Calculated properties

N on O's site near the interface of SiO2 on the polar faces of GaN, 1.3 Å into the amorphous SiO2 from interface 1, the Ga face, (0001), of GaN against SiO2, at a site bonded to 1 Ga + 1 Si | HISS (remark: one site in one model; shallow levels aren't counted; includes a wider rearrangement of the stack) | stable charge state at the VBM of GaN: 3 e | lowest-energy charge state with the Fermi level at the GaN CBM: -1 e